DFT results

- LaMg8Ni4 in I4/mmm: r2SCAN meta-GGA partial DOS of La 5d states at EF per eV and La atom 1.80, partial DOS of La 4f states at EF per eV and La atom 0.083, partial DOS of Ni 3d states at EF per eV and Ni atom 0.56
- Ti3Pd2In3 in Immm: r2SCAN meta-GGA shear elastic modulus 46.6 GPa, E-modulus 123 GPa, Poisson's ratio ν 0.32, ρ 8.12 g/cm3, bulk modulus −V(∂P/∂V) 115 GPa, A^U 1.3